First-principles data

Calculations on ordered W$_{0.5}$Mo$_{0.5}$Si$_{2}$ (space group Cmme) with GGA-PBEsol yield a density of states within about 0.4 eV of the Fermi energy of 0.117 states/eV per atom.
Calculations on HfZr3Ti2N6 (space group Cm) with r2SCAN meta-GGA yield a density of states within about 0.4 eV of the Fermi energy of 0.377 states/eV per atom.
With GGA-PBEsol, we obtain for BeCo$_{2}$Ti (space group Fm$\bar{3}$m) a density of states within about 0.4 eV of the Fermi energy of 0.312 states/eV per atom.
With LAK, we obtain for nickel on the ruthenium site in CoRuSi (space group P$\bar{6}$2m) (16.7% Ni doping) a density of states within about 0.4 eV of the Fermi energy of 0.592 states/eV per atom, a spin polarization around the Fermi energy of -37.25 %, a M$_{tot}$ per cell of 12.79 μ_B and a largest on-site spin moment of 1.785 μ_B.
With r2SCAN meta-GGA, we obtain for TiBiO$_{3}$ (space group P4mm) a density of states within about 0.4 eV of the Fermi energy of 0.493 states/eV per atom.
Calculations on zirconium on the titanium site (3-fold site) in AlTi$_{3}$C$_{2}$ (space group P6$_{3}$/mmc) (1 of 24 replaced) with GGA-PBEsol yield a density of states within about 0.4 eV of the Fermi energy of 0.324 states/eV per atom.
Calculations on a neutral vacancy on the titanium sublattice in PtTiHfSe$_{6}$ (space group P3m1) (36-atom supercell) with optB88-vdW yield a density of states within about 0.4 eV of the Fermi energy of 0.293 states/eV per atom.
Calculations on boron on the silicon site in ordered Ge$_{2.5}$Si$_{0.5}$C (space group R3m) (1 of 4 replaced) with DFT-LDA yield a density of states within about 0.4 eV of the Fermi energy of 0.106 states/eV per atom.
With GGA-PBEsol, we obtain for a neutral H interstitial in Ti3Sb (space group Pm-3n) (32-atom cell) a density of states within about 0.4 eV of the Fermi energy of 1.420 states/eV per atom.
Calculations on a ruthenium substitutional in Co (space group Fm$\bar{3}$m) (1 of 27 replaced) with GGA-PBE yield a density of states within about 0.4 eV of the Fermi energy of 1.264 states/eV per atom, a spin polarization around the Fermi energy of -44.42 % and a largest on-site spin moment of 1.656 μ_B.
With GGA-PBE, we obtain for alpha-Nb$_{2}$C (space group Pnma) a density of states within about 0.4 eV of the Fermi energy of 0.432 states/eV per atom.
With rev-vdW-DF2, we obtain for a neutral vacancy on the zirconium sublattice in ZrN (space group P6$_{3}$/mmc) (36-atom simulation cell, +1.5% equibiaxial strain parallel to (0001)) a density of states within about 0.4 eV of the Fermi energy of 0.270 states/eV per atom.
Calculations on a neutral vacancy on the sulfur sublattice in Rh$_{2}$CuS$_{4}$ (space group I4$_{1}$/amd) (28-atom supercell) with GGA-PBEsol (remark: doubtful) yield a density of states within about 0.4 eV of the Fermi energy of 0.450 states/eV per atom.
With revTPSS, we obtain for α-Pt$_{2}$Si a density of states within about 0.4 eV of the Fermi energy of 0.266 states/eV per atom.
With r2SCAN meta-GGA, we obtain for SnSi$_{7}$C$_{6}$Ge$_{2}$ (space group Pm) a density of states within about 0.4 eV of the Fermi energy of 0.113 states/eV per atom.
With r2SCAN meta-GGA, we obtain for MoTiSi (space group Ima2) a density of states within about 0.4 eV of the Fermi energy of 0.699 states/eV per atom.
Calculations on silver on the titanium site in NbTiGe$_{2}$ (space group Amm2) (25% Ag doping) with GGA-PBE yield a density of states within about 0.4 eV of the Fermi energy of 0.678 states/eV per atom.
With RPBE, we obtain for iron on the cobalt site in NiCo$_{2}$Si$_{6}$ (space group P$\bar{3}$m1) (25% Fe doping) a density of states within about 0.4 eV of the Fermi energy of 0.321 states/eV per atom.
Calculations on a neutral Mg vacancy (site 1 of 2) in Mg6LuSc (space group P-6m2) (24-atom cell) with GGA-PBEsol yield a density of states within about 0.4 eV of the Fermi energy of 0.812 states/eV per atom.
Calculations on tantalum on the zirconium site (site 1 of 2) in TiZr$_{2}$HfSi$_{4}$ (space group Pm) (25% Ta doping) with LAK yield a density of states within about 0.4 eV of the Fermi energy of 0.317 states/eV per atom.
With GGA-PBE, we obtain for a neutral vacancy on the nitrogen sublattice (next to 3 Ti and 3 Zr) in TiZrHfN$_{3}$ (space group P3m1) (24-atom supercell) a density of states within about 0.4 eV of the Fermi energy of 0.394 states/eV per atom.
Calculations on Hf substituting for Na (site 1 of 3) in KNa4Ba (space group P-6m2) (4.17% Hf) with GGA-PBEsol yield a density of states within about 0.4 eV of the Fermi energy of 0.802 states/eV per atom.
Calculations on CuAl2SiN4 (space group P-6m2, #187) with GGA-PBE yield a density of states within about 0.4 eV of the Fermi energy of 0.174 states/eV per atom.
Calculations on a neutral vacancy on the zirconium sublattice (next to 6 S) in ZrSSe (space group P$\bar{6}$m2) (24-atom supercell) with optB88-vdW yield a density of states within about 0.4 eV of the Fermi energy of 0.376 states/eV per atom.
With GGA-PBE, we obtain for Cr3Mo3Si2 (space group R32) a density of states within about 0.4 eV of the Fermi energy of 0.657 states/eV per atom and a formation energy referenced to the Pm$\bar{3}$n phases of Cr$_{3}$Si and Mo$_{3}$Si of 40.63 meV atom⁻¹.
With GGA-PBE, we obtain for gallium on the silicon site (site 3 of 5) in ordered Si$_{2.5}$Ge$_{1.5}$C (space group Cm) (1 of 15 replaced) a density of states within about 0.4 eV of the Fermi energy of 0.154 states/eV per atom.
Calculations on Sb substituting for Sn (site 2 of 4) in Sn4SiGe5 (space group Imm2) (5% Sb) with TPSS yield a density of states within about 0.4 eV of the Fermi energy of 0.122 states/eV per atom.
With GGA-PBE, we obtain for Si substituting for As in Ag3AsO4 (space group P-43n) (1 in 4) (remark: doubtful) a density of states within about 0.4 eV of the Fermi energy of 0.211 states/eV per atom.
Calculations on aluminum on the arsenic site in ThCr2Si2-type Rh$_{2}$BaAs$_{2}$ (space group I4/mmm) (1 of 10 replaced) with GGA-PBEsol yield a density of states within about 0.4 eV of the Fermi energy of 0.594 states/eV per atom.
With GGA-PBE, we obtain for a neutral vacancy on the germanium sublattice in zinc-blende Sn$_{0.5}$Ge$_{0.5}$ (32-atom supercell) a density of states within about 0.4 eV of the Fermi energy of 0.271 states/eV per atom.
Calculations on a neutral magnesium-on-scandium antisite in ScMg$_{4}$Na (space group F$\bar{4}$3m) (24-atom supercell) with GGA-PBE yield a density of states within about 0.4 eV of the Fermi energy of 0.701 states/eV per atom.
Calculations on LaCa$_{4}$Sr$_{3}$ (space group Im$\bar{3}$m) with r2SCAN meta-GGA yield a density of states within about 0.4 eV of the Fermi energy of 1.436 states/eV per atom, a modulus of rigidity (Hill average) of 7.92 GPa, a VRH-averaged elastic modulus E of 20.32 GPa, a highest Γ-point phonon frequency of the simulation cell of 146.5 cm^-1 and a formation energy referenced to the Pm$\bar{3}$m phases of SrCa and CaLa of 25.49 meV atom⁻¹.